Calculated properties

formula & space group & method & result \\
\hline
Al$_{2}$NP & R$\bar{3}$m & LDA (VWN) & D(E) averaged from about 0.2 eV below to about 0.2 eV above E$_{F}$ 0.205 states/eV per atom; mean Fermi speed 8.245 10⁵ m/s \\
VMoTe$_{4}$ & P$\bar{6}$m2 & LDA & D(E) averaged from about 0.2 eV below to about 0.2 eV above E$_{F}$ 0.535 states/eV per atom; degree of spin polarisation around E$_{F}$ -6.94 %; highest spin moment of any atom 0.423 μB \\